Co3 Fe4 Ni1 (Cmmm) (sheared by +4.5% between the [100] and [010] axes) was studied in DFT (PBEsol), where its magnetic moment equals 2.1 μB/atom. Ba2MnCrO6 (P4/mmm) was studied in PBE+U, where its magnetic moment equals 0.5 μB/atom. Co1 Cu5 Mn1 Pd1 (Pmm2) was studied in PW91, where its magnetic moment equals 0.7 μB/atom. Within DFT (PBE), Cr1 O6 Sr2 Ti1 (P4/mmm) (biaxially strained by -0.75% in the (001) plane) is found to have a magnetic moment of 0.2 μB/atom.